With r2SCAN shifted to the HSE06 gap, we obtain for Rb₃Ag₂F₉ (space group P3̄m1) a direct optical absorption onset E_onset at 1 μm⁻¹ of 2.85 eV, a calculated E_onset − E_g of 0.01 eV, a direct optical absorption onset E_onset at 10 μm⁻¹ of 2.87 eV, a direct absorption coefficient at 589 nm of 0.00 per μm and a theoretical maximum power conversion efficiency of a 0.5 μm thick solar cell from direct absorption of 6.4 %.